Computed values

| Formula | Case | Functional | Remark | Bader atomic charge Q of the attacked magnesium centre [e] | Bader effective charge of the departing O atom [e] | Bader effective charge of the attacking H atom from the molecule [e] | Atoms-in-molecules (AIM) net charge of the transferred hydrogen [e] |
|---|---|---|---|---|---|---|---|
| amorphous phase of MgSiO$_{3}$ | reaction Mg-O + H2 → Mg-H + H-O of one molecule with one Mg-O bond, d(Mg–O) = 2.03 Å, chosen as typical, attacked MgO_5 site, leaving O coordinated by 1 Si and 2 Mg (121°, 124° to the bond), molecule beside the bond, unreacted | r²SCAN+rVV10 | a learned potential made the glass | 1.70 | -1.64 | -0.01 | -0.02 |